First-principles data

[PET-MAD-S 1.6 (machine-learned potential)] GaAlSbBi (Cm, no. 8): V/N = 31 A^3/atom
[r²SCAN] LaRu2P2 (I4/mmm), (101) surface, 11.3 Å film: work function Φ = 4.7 eV
[MACE-MPA-0 (machine-learned potential)] ordered Rb0.5Na0.5O (Pmmn, no. 59): Debye temperature (elastic) = 255.5 K
[GGA-PBE] TaW2, slab cut parallel to the (10-10) plane, about 8 Å thick ({211} on the underlying cubic axes), with Re for the outermost W: work function Φ = 4.7 eV